First-principles data

We ran r²SCAN on TiWPtCu (P4mm) and found that its volumetric mass density is 13.77 g/cm3, its mean nearest-neighbour distance is 2.644 angstrom, its unit cell dimension a is 3.212 angstrom, its lattice parameter c is 5.732 angstrom and its mean Pt-site bond distance (CN = 14) is 2.855 angstrom.
When WHfC2 (P-6m2) is calculated with r²SCAN, the volumetric mass density is 12.19 g/cm3, the mean nearest-neighbour distance is 2.143 angstrom, the unit cell dimension a is 3.712 angstrom, the lattice parameter c is 4.410 angstrom and the mean Hf-site bond distance (CN = 4) is 2.159 angstrom.
We ran PBEsol on Na (sodium) (#12) and found that its volumetric mass density is 1.050 g/cm3, its mean nearest-neighbour distance is 3.683 angstrom, its unit cell dimension a is 6.357 angstrom, its cell parameter along the b axis is 3.722 angstrom, its lattice parameter c is 9.409 angstrom and its angle between the a and c axes of the conventional cell is 101.5 deg. As measured, Na (β, bcc, Im-3m) has a density of 0.97 g/cm³ (293 K).
We ran r²SCAN on galena (lead sulfide) (#225) ((001) in-plane biaxial strain of +3%) and found that its volumetric mass density is 7.077 g/cm3, its mean nearest-neighbour distance is 2.965 angstrom, its shortest bond length from S to its first coordination sphere is 2.965 angstrom, its d_max from S to its first coordination shell is 3.077 angstrom and its out-of-plane strain normal to (001) is -0.752 %. Experimentally, unstrained PbS (rock salt, Fm-3m) has a density of 7.6 g/cm³ (300 K).